{"compound": "W at the Σ13 (510)[001] symmetric tilt grain boundary in bcc Mo", "system": "one solute atom per 0.76 nm²", "method": "PBEsol", "remark": "only its sign in r2SCAN was checked against measurements", "free-surface minus interface segregation energy per solute atom (Rice-Wang, negative = embrittling), with the most stable site on either fracture surface [eV]": -0.03}
{"compound": "TiSi₂(001) (Strukturbericht C54, clean surface)", "system": "surface Ti atom (bonded to 8 Si, and to F of the adsorbate; 0.1 Å above the adsorbate-free surface's top heavy atom; one of 4 alike) beside reacted MoF6 (split into F4Mo (on Si and Ti) and 2 × F (on Ti)), 0.64 nm⁻² coverage", "method": "r2SCAN on r2SCAN+rVV10 geometries", "remark": "the thin slab distorts; the surface is metastable, as it has a lower form; other products may be lower", "Ti Bader charge (ground state) [e]": 1.42, "net Bader charge of the core-ionized titanium atom, core-hole charge included [e]": 1.02}
{"compound": "NiAl(110)/O-terminated α-quartz SiO₂(0001) coincidence interface with S substituted on Ni sites", "system": "one solute atom per 1.74 nm², with SiO₂ strained 2.9% and 0.8% to fit a 15:8 surface-cell match at 30° rotation", "method": "RPBE", "remark": "the same calculation in r2SCAN missed its lab check; an idealized interface, with no sites tried inside the SiO2; the partner has distorted; a lower, rearranged form isn't counted; the conductor would break within itself first; the fracture surfaces are metastable; the bare oxygen-rich face may have a lower form", "Rice-Wang change in work of separation per solute atom, solute on the NiAl fracture surface (negative if embrittling) [eV]": -0.91}
{"compound": "interstitial H near the interface of amorphous SiO2 on amorphous InGaZnO4", "system": "1.9 Å into the amorphous InGaZnO4 from interface 2, bonded to 1 O at charge +1, bonded to 1 Zn at charge -1", "method": "HISS", "remark": "one site in one model; a metastable level in HSE06; the glass itself may hold the carrier; the H stays a proton, with its electrons on the stack's own atoms; the same calculation in HSE06 missed its lab check", "ε(0/-1) − E_VBM, a-InGaZnO₄ [eV]": 2.95}
{"compound": "low-density amorphous InGaZnO₄ (mass density 4.75 g/cm³) containing an H_i defect", "system": "N = 168 atoms, sample 4", "method": "HSE06 + transition-state theory with r2SCAN prefactors", "remark": "a learned potential made the glass; the activation energy is too high, to judge by measurements", "defect diffusivity at 100 °C in charge state +1, as log10(D in cm²/s)": -19.9, "defect diffusivity at 200 °C in charge state +1, as log10(D in cm²/s)": -15.9, "defect diffusivity at 300 °C in charge state +1, as log10(D in cm²/s)": -13.4, "defect diffusivity at 400 °C in charge state +1, as log10(D in cm²/s)": -11.7}
{"compound": "tetragonal (P42/nmc) ZrO₂:Ga with Ga at a cation-site fraction of 6.25% and compensating V_O at an O-site fraction of 1.56%", "system": "-3% biaxial strain relative to the polar phase's (111) plane, lowest-energy orientation for this phase, one Zr₃₀Ga₂O₆₃ SQS cell", "method": "r2SCAN+rVV10", "remark": "this method missed its lab check; the tetragonal cell is distorted, and is tetragonal only on average", "mean static dielectric constant at fixed strain": 32.0, "out-of-plane static dielectric constant (constant strain, fourfold axis ~55° from the surface normal)": 37.7, "minimum principal value of the static relative permittivity tensor at fixed strain": 18.5, "intermediate principal static dielectric constant at constant strain": 32.1, "ε_max^S (static, largest principal value)": 45.4}
{"compound": "bare Rh(111)", "system": "reaction MoF6 → MoF5* + F* (dissociative adsorption), 0.99 nm² cell", "method": "r2SCAN+rVV10", "remark": "this method missed its lab check on barriers; r2SCAN+rVV10's magnetism here may be an artefact", "ΔE‡ (from the adsorbed state) [eV]": 0.32, "ETS − E(separated reactants) [eV]": -1.27, "backward reaction barrier [eV]": 0.03, "effective energy barrier (largest climb from any state to any later state on the path) [eV]": 0.32}
{"compound": "zinc blende GaAs", "system": "N_As center, N_defect = 1E+20 cm-3, zero defect charge", "method": "HSE06 (partly with r2SCAN force constants) + T-matrix and Boltzmann transport", "remark": "the same calculation in r2SCAN missed its lab check", "lattice thermal conductivity at room temperature with a boundary scattering length of 20 nm [W/(m·K)]": 5.91, "lattice thermal conductivity at room temperature with a boundary scattering length of 100 nm [W/(m·K)]": 12.4, "lattice thermal conductivity at room temperature with a boundary scattering length of 1000 nm [W/(m·K)]": 23.4}
{"compound": "hydroxylated (0001) surface of wurtzite ZnO, bearing 5.6 bridging OH per nm², after uptake of 0.9 HCl per nm²", "system": "reaction HCl(g) → HCl(surface, split or whole), periodic surface cell, 1.08 nm² in area", "method": "(RPA+rSE)@PBEsol//r2SCAN+rVV10", "remark": "not checked against measurements; a rebuilt layer, which a real surface needn't reach; the polar slab has an unscreened field", "cumulative average reaction energy up to this coverage, starting from zero [eV]": -2.08}
{"compound": "the reaction Ru(C2H5)Cl(CO)3* + H* → RuCl(CO)3* + C2H6* on Ru(0001)", "method": "r2SCAN+rVV10//rev-vdW-DF2", "remark": "the same calculation in rev-vdW-DF2 missed its lab check; a ligand is bound by another atom than usual", "energy barrier measured from the isolated adsorbed reactants [eV]": 1.25}
{"compound": "Fe₃Al₂Si₄", "space_group": "Cmcm, No. 63", "system": "at the r2SCAN equilibrium geometry, lattice constants ordered a < c < b", "method": "PBEsol", "areal ballistic conductance for transport normal to the (001) plane [×10¹⁵ S/m²]": 0.0851, "areal ballistic conductance for transport normal to the (100) plane [×10¹⁵ S/m²]": 0.540, "areal ballistic conductance for transport normal to the (010) plane [×10¹⁵ S/m²]": 0.0897, "areal ballistic conductance for transport normal to the (110) plane [×10¹⁵ S/m²]": 0.518, "areal ballistic conductance for transport normal to the (101) plane [×10¹⁵ S/m²]": 0.508, "areal ballistic conductance for transport normal to the (011) plane [×10¹⁵ S/m²]": 0.0874}
{"compound": "β-Si₃N₄", "space_group": "P6₃/m, No. 176", "system": "Os_Si center, spin-polarized, total moment 0 μB at charge state 0 and 1 μB at charge state -1", "method": "HSE06", "remark": "such barriers missed their lab check, and real ones can be far lower", "Marcus electron-capture barrier, q = 0 [eV]": 0.71, "ΔEb for hole capture, q = -1 (classical, from potential energy curves along the configuration coordinate) [eV]": 2.33, "Marcus barrier for hole capture in charge state -1 [eV]": 2.09}
{"compound": "amorphous indium gallium zinc oxide with an atomic ratio of In:Ga:Zn = 10:1:1", "system": "In atom (neighbours O at 2.11, 2.12, 2.22, 2.35 and 2.37 Å; H at 1.94 Å; nearest metal In at 3.29 Å; 1.94 Å from the defect) at an O vacancy holding one H (charge +1; as H on metal; the missing O was bonded to 3 In; nearest metals In at 1.9 Å, In at 2.2 Å, In at 2.8 Å, In at 3.3 Å and In at 3.6 Å)", "method": "LAK on r2SCAN geometries", "remark": "such values missed their lab check, which had only other elements; a learned potential made the glass", "¹¹⁵In quadrupole coupling C_Q (eQV_zz/h) [MHz]": -107, "η (EFG)": 0.67}
{"compound": "gas-phase DEA reaction Sn(GeH₃)Cl₃ + e⁻ → Sn(GeH₃)Cl₂⁻ + Cl", "method": "B2GP-PLYP-D3(BJ)//ωB97X-D3(BJ)", "remark": "not checked against measurements", "minimum energy thermochemically required for the reaction at 0 K [eV]": 0.34}
{"compound": "SiC", "space_group": "F4̄3m, No. 216", "system": "Zr_Si at the (110) APB, after shear displacement parallel to the boundary plane, starting from the ideal structure, defect charge q = 0", "method": "r2SCAN", "dNN(Zr), site closest to fault plane [angstrom]": 2.09, "shortest interatomic distance to Zr at a site far from the fault [angstrom]": 2.107, "defect relaxation volume away from the fault, in the bulk-like region [Å³]": 10.8}
{"compound": "gaseous OsBr4", "system": "name: osmium tetrabromide", "method": "r2SCAN-D4//ωB97X-D3(BJ)", "remark": "not checked against measurements", "negative-ion vertical detachment energy [eV]": 3.93}
{"compound": "Ta", "space_group": "Im-3m", "system": "Cl trapped at a vacancy, vacancies in equilibrium, under 1 bar each of HCl and H2, if no compound forms", "method": "PBEsol on rescaled r2SCAN geometries", "remark": "not checked against measurements", "common logarithm of the equilibrium Cl-to-host atom ratio in solid solution at 100 °C": -36.4, "common logarithm of the equilibrium Cl-to-host atom ratio in solid solution at 400 °C": -22.0, "common logarithm of the equilibrium Cl-to-host atom ratio in solid solution at 800 °C": -15.2}
{"compound": "pristine (0001) face of the α polymorph of Al₂O₃", "system": "ordered monolayer of the thiol C8H18S (R-SH → RS* + H*, R = octyl, H* on a surface anion), 3.41 × 10¹⁴ molecules/cm², 2 per cell", "method": "rev-vdW-DF2", "remark": "this kind of calculation missed its lab check", "monolayer thickness d between the uppermost atoms of the uncoated substrate and of the molecules, neglecting H [angstrom]": 8.6}
{"compound": "NiCl₂ (bulk)", "space_group": "R-3m", "system": "etch reaction NiCl2(s) + 2 CH3CN(g) → NiCl2(CH3CN)2(g)", "method": "ωB97M-V//r2SCAN+rVV10", "remark": "only r2SCAN+rVV10 has a lab check's verdict; another spin state is close in energy", "overall reaction energy per removed atom [eV]": 1.05}
{"compound": "InAs (F-43m) with S on 6.25% of the As sites (1.1×10²¹ cm⁻³)", "system": "periodic array of neutral dopants, at the undoped r2SCAN+rVV10 lattice, no spin-orbit coupling", "method": "r2SCAN", "remark": "not checked against measurements; the sampled k-points may miss some valleys", "penetration of the Fermi level into the conduction band [eV]": 1.432}
{"compound": "HfOF₂ (amorphous)", "system": "reaction HfCl4* → Hf vacancy + HfCl4(g) at a top Hf atom (originally bonded to 6 F), periodic surface cell, 1.39 nm² in area", "method": "HSE06-D3(BJ)//r2SCAN+rVV10", "remark": "not checked against measurements; a state may be metastable; one site of one small amorphous model", "E_des of the etch product [eV]": 2.19}
{"compound": "AsH3 adsorbed on bare Pt(111)", "system": "coverage 0.94 per nm², intact", "method": "RPBE", "remark": "the same calculation in r2SCAN+rVV10 missed its lab check; at best metastable, as a reacted form is lower in r2SCAN+rVV10", "Ead (negative values indicate attraction to the surface) [eV]": -0.78}
{"compound": "amorphous indium gallium zinc oxide with an atomic ratio of In:Ga:Zn = 2:2:1", "system": "O atom (bonded to 2 In and 1 Zn; 2.12 Å from the defect) at interstitial H (charge +1; as a hydroxyl; nearest metals Ga at 2.5 Å, Zn at 2.6 Å, In at 2.8 Å, In at 2.8 Å and In at 3.0 Å)", "method": "LAK on r2SCAN geometries", "remark": "such values missed their lab check; a learned potential made the glass", "nuclear quadrupole coupling constant C_Q of ¹⁷O [MHz]": 3.96}
{"compound": "hydrogenated amorphous silicon, with 10% H (modelled as H12Si108)", "system": "reaction Si-Si + H2 → Si-H + H-Si of one molecule with one Si-Si bond, at one 2.44 Å bond picked as typical, with the attacked Si bonded to 4 Si, and the leaving Si to 4 Si at angles of 99°, 107° and 132° to the bond, with the molecule beside it, before it reacts", "method": "r2SCAN+rVV10", "remark": "a learned potential made the glass", "interatomic distance between the attacked and leaving silicon atoms [angstrom]": 2.43, "distance of the molecule's attacking hydrogen atom from the attacked silicon atom [angstrom]": 3.06, "attacking hydrogen–transferred hydrogen separation [angstrom]": 0.76, "r(leaving Si···transferred H) [angstrom]": 5.62}
{"compound": "PH₃ adsorbed on H-terminated Si(100)-(2×1) with one H per dimer atom", "system": "undissociated, 0.85 molecules/nm²", "method": "HSE06-D3//r2SCAN+rVV10", "remark": "not checked against measurements", "Ead (negative values indicate attraction to the surface) [eV]": -0.32}
{"compound": "romarchite (SnO)", "system": "Br_O center, growth conditions chosen to minimise the dopant's formation energy, chemical potentials of -1.25 eV (Br) and -2.93 eV (O) referenced to the elements", "method": "r2SCAN+rVV10 with HSE06 band edges", "remark": "an unsure finite-size correction; not converged with the cell's size; not checked against measurements", "E_form at the VBM (q = +1) [eV]": 2.67, "formation energy for EF in the middle of the band gap [eV]": 2.81}
{"compound": "gaseous InH2Br", "system": "name: bromodihydridoindium", "method": "CCSD(T)//ωB97X-D3(BJ)", "remark": "not checked against measurements", "vertical ionization potential [eV]": 10.21, "adiabatic ionisation potential (AIP) [eV]": 9.77, "VEA [eV]": 0.50, "adiabatic electron affinity (EA_a) [eV]": 1.12, "negative-ion vertical detachment energy [eV]": 1.97}
{"compound": "O₂Ge-back-bonded Ge dangling bond near the GeO₂/Ge(001) interface of model 2", "system": "1.1 Å into the amorphous GeO2 from interface 1, total charge 0, reaction: Ge• + HF → Ge-F + H", "method": "r2SCAN+rVV10", "remark": "one path at one site in one model; a route with other bond changes is lower; an end point may not be fully relaxed; more than one step, with one saddle converged; not checked against measurements", "transition-state energy relative to the isolated neutral dangling bond and gas-phase HF [eV]": 1.24}
{"compound": "amorphous In-Ga-Zn oxide (In:Ga:Zn = 2:1:1)", "system": "O atom (bonded to 2 In and 2 Zn; 3.90 Å from the defect) at an O vacancy holding two H (charge +2; as one H on metal and a hydroxyl; the missing O was bonded to 2 In and 2 Zn; nearest metals Zn at 1.9 Å, In at 2.2 Å, In at 2.2 Å, Zn at 2.6 Å and Zn at 3.5 Å)", "method": "r2SCAN", "remark": "not checked against measurements; a learned potential made the glass; without the cell's charged background, about 0.2 eV higher per unit of positive charge; with the core hole its sign may differ", "O 1s BE shift (initial state only) vs. mean O BE of the defect-free film [eV]": 0.70, "defect-induced initial-state shift in the O 1s binding energy of the same atom [eV]": 0.11}
{"compound": "isolated neutral Ar–Mo atom pair", "system": "lowest unrestricted SCF solution located", "method": "scalar-relativistic CCSD(T)", "remark": "unlike r2SCAN's", "difference between the numbers of majority- and minority-spin electrons at 1.2 Å": 0.00, "difference between the numbers of majority- and minority-spin electrons at 2 Å": 4}
{"compound": "ScAl", "space_group": "Pm-3m", "system": "interstitial F, most stable site, F next to 2 Al and 4 Sc", "method": "r2SCAN", "lowest of the three local vibrational mode energies of F (host atoms fixed) [meV]": 20, "ħω_2 of F in the frozen host (ω1 ≤ ω2 ≤ ω3) [meV]": 26, "highest vibrational mode energy ħω of F (host atoms fixed) [meV]": 26}
{"compound": "single Co adatom on the Cu(100) surface alloy with 25 at.% Al in the outermost layer", "method": "RPBE", "remark": "the same calculation in r2SCAN+rVV10 missed its lab check on metal adatoms; the added element's arrangement is assumed", "energy of adsorption from the free atom (negative for stable adsorption) [eV]": -2.829}